The (11$\bar{2}$0) surface plane of trigonal SnGe$_3$C$_2$ in No. 156 (3.6 Å slab) was studied in HSE06 hybrid DFT, where its calculated minimum direct band gap equals 0.682 eV. Within r2SCAN meta-GGA, a 2D sheet of TiGeTe$_4$ is found to have a cell parameter a of 3.922 Å, a lattice constant b of 10.88 Å and a thickness d from the bottommost to the topmost atom of 7.168 Å. Within HSE06 hybrid DFT, the (110) surface of CoCu2Al2 in I4mm (4.2 Å film) is found to have a density of states N(E) averaged over approximately E$_F$ ± 0.2 eV of 0.264 states/eV per atom, a spin polarisation near the Fermi level of 2.10 % and a maximum spin magnetic moment on a single atom of 1.889 μ_B. A (11$\bar{2}$0) slab of PbSnTe$_2$ (~9 Å thick ({110} of the parent cubic lattice)) was studied in HSE06 hybrid DFT, where its calculated minimum direct band gap equals 1.029 eV. A lead-on-tin substitution (8-fold site) in monoclinic In$_5$Ga$_2$Sn$_4$ in No. 12 (1 of 12 replaced) was studied in DFT (PBEsol) (remark: doubtful), where its density of states N(E) averaged over approximately E$_F$ ± 0.4 eV equals 0.445 states/eV per atom. A neutral niobium-on-tantalum antisite (site 2 of 2) in triclinic Ta$_3$Nb$_5$P$_8$ in No. 1 (32-atom simulation cell) was studied in r2SCAN meta-GGA, where its average outward movement of the atoms coordinating the defect site equals 0.004 Å and its greatest distance moved by any host atom equals 0.007 Å. Within HSE06 hybrid DFT, the (101) surface of Mg5LaAg4 in P4/mmm (9.7 Å film) is found to have a vacuum work function of 3.5 eV. Within HSE06 hybrid DFT, a gallium-on-indium substitution in D019 Ti$_3$In in No. 194 (1 of 6 replaced) is found to have an energy of substitution of -0.6 eV. monoclinic W$_7$MoN$_8$ in No. 3 was studied in SOGGA, where its density of states N(E) averaged over approximately E$_F$ ± 0.4 eV equals 0.509 states/eV per atom. monoclinic K$_2$SnSeTe in No. 11 was studied in r2SCAN meta-GGA, where its formation energy per atom equals -1.0 eV/atom. Within r²SCAN+SOC, a hafnium-on-palladium substitution in orthorhombic PdSe$_2$ (1 of 8 replaced) (remark: doubtful: it includes the strain energy of another functional's geometry) is found to have an energy of substitution of -1.6 eV. The (11$\bar{2}$0) surface plane of rhombohedral Ta$_3$C$_2$ in No. 166 (10.9 Å slab) was studied in SCAN+rVV10, where its density of states N(E) averaged over approximately E$_F$ ± 0.2 eV equals 0.505 states/eV per atom.